Formula & Symmetry & System & Theory & Remark & Result \\
\hline
HfO2 & P42/nmc & -1% uniaxial strain along [001] & PET-OMAD-S (machine-learned potential) & - & strain energy per atom 0.947 meV per atom; uniaxial stress (tension positive) -2.915 GPa \\
Y2OTe2 & P-6m2 & +1% uniaxial strain along [0001] & r²SCAN & - & strain energy per atom 1.409 meV per atom; uniaxial stress (tension positive) 1.657 GPa \\
coesite (silica) & - & +2.25% biaxial strain in the (001) plane & PET-OMat-S (machine-learned potential) & - & strain energy per atom 7.893 meV per atom; mean in-plane stress σ∥ (positive = tensile) 4.746 GPa \\
beta-Si3N4 & P63/m & -1.2% uniaxial strain along [1-100] & PET-OMat-S (machine-learned potential) & - & strain energy per atom 1.560 meV per atom; uniaxial stress (tension positive) -3.815 GPa \\
nevskite (bismuth monoselenide) & - & -2.4% biaxial strain in the (0001) plane & DFT-LDA & - & strain energy per atom 8.504 meV per atom; mean in-plane stress σ∥ (positive = tensile) -1.887 GPa \\
MnS2 & Pnma & +0.8% biaxial strain in the (001) plane & PET-OMat-S (machine-learned potential) & doubtful: it relaxed to a cell whose proportions differ from the given one's by over 8% & strain energy per atom 0.943 meV per atom; mean in-plane stress σ∥ (positive = tensile) 1.067 GPa \\
Bi1 Mg1 Sb1 Se4 & C2/m, No. 12 & -1% uniaxial strain along [100] & GGA-PBE & - & strain energy per atom 0.377 meV per atom; uniaxial stress (tension positive) -0.409 GPa \\
As1 S1 Sb1 Te2 & - & atomically thin sheet, +2% biaxial strain in its plane & GGA-PBE & - & strain energy per atom 6.662 meV per atom; mean in-plane 2D stress (positive = tensile) 1.790 N/m \\
vacancy-ordered double perovskite cesium platinum iodide & - & +2.4% biaxial strain in the (111) plane & GGA-PBEsol & - & strain energy per atom 2.908 meV per atom; mean in-plane stress σ∥ (positive = tensile) 0.453 GPa \\
Al1 Ga1 In2 O6 & R3, No. 146 & -2.25% uniaxial strain along [1-100], other dimensions held & GGA-PBEsol & - & strain energy per atom 6.476 meV per atom; uniaxial stress (tension positive) -8.337 GPa \\
MgZnO2 & P3m1 & +1.5% biaxial strain in the (0001) plane & GGA-PBE & - & strain energy per atom 3.304 meV per atom; mean in-plane stress σ∥ (positive = tensile) 2.810 GPa \\
hexagonal diamond silicon & - & -0.5% uniaxial strain along [1-100] & PW91 & - & strain energy per atom 0.267 meV per atom; uniaxial stress (tension positive) -0.834 GPa \\
GeSi3 & P2/m & -1.6% biaxial strain in the (100) plane & SevenNet-0 (machine-learned potential) & - & strain energy per atom 5.444 meV per atom; mean in-plane stress σ∥ (positive = tensile) -2.628 GPa \\
2H-tungsten diselenide & - & +3.6% biaxial strain in the (0001) plane, other dimensions held & GFN1-xTB (tight binding) & - & strain energy per atom 29.33 meV per atom; mean in-plane stress σ∥ (positive = tensile) 6.462 GPa \\
Hg1 K2 O2 & I4/mmm, No. 139 & -3% biaxial strain in the (110) plane, other dimensions held & CHGNet 0.3.0 (machine-learned potential) & - & strain energy per atom 11.09 meV per atom; mean in-plane stress σ∥ (positive = tensile) -2.716 GPa \\
Ca2 I1 N1 & R3̄m, No. 166 & -1% uniaxial strain along [11-20] & PBEsol+D3(BJ) & - & strain energy per atom 0.799 meV per atom; uniaxial stress (tension positive) -1.220 GPa \\
ordered Mg₀.₅Hg₀.₅S & R3m, No. 160 & -1.5% biaxial strain in the (0001) plane & GGA-PBEsol & - & strain energy per atom 3.439 meV per atom; mean in-plane stress σ∥ (positive = tensile) -1.493 GPa \\
ordered W₀.₅Mo₀.₅N & P3m1, No. 156 & +1.5% biaxial strain in the (0001) plane & PET-MAD-S 1.6 (machine-learned potential) & - & strain energy per atom 7.691 meV per atom; mean in-plane stress σ∥ (positive = tensile) 7.873 GPa \\
MoCrSi2 & P21 & -2.4% biaxial strain in the (001) plane, other dimensions held & MACE-MPA-0 (machine-learned potential) & - & strain energy per atom 23.06 meV per atom; mean in-plane stress σ∥ (positive = tensile) -11.60 GPa \\
cubic strontium titanate & - & +0.5% biaxial strain in the (001) plane & rigid-ion Morse (force field) & - & strain energy per atom 0.474 meV per atom; mean in-plane stress σ∥ (positive = tensile) 1.250 GPa \\
beta-Ge3N4 & P63/m & +1.5% uniaxial strain along [1-100] & PET-MAD-S 1.6+D3(BJ) (machine-learned potential) & - & strain energy per atom 1.694 meV per atom; uniaxial stress (tension positive) 3.205 GPa \\
Ag3 Cs1 O2 & P3̄m1, No. 164 & -0.8% biaxial strain in the (0001) plane & GGA-PBE & - & strain energy per atom 0.483 meV per atom; mean in-plane stress σ∥ (positive = tensile) -0.310 GPa \\
Ag1 Bi1 O1 Te1 & P4/nmm, No. 129 & +1.12% shear strain between [100] and [001] & PET-OMAD-S (machine-learned potential) & - & strain energy per atom 0.261 meV per atom; σ_shear 0.356 GPa \\
Al2 Ga2 In1 N5 & Cm, No. 8 & +2.4% uniaxial strain along [001] & PET-OMat-S (machine-learned potential) & - & strain energy per atom 3.445 meV per atom; uniaxial stress (tension positive) 3.948 GPa \\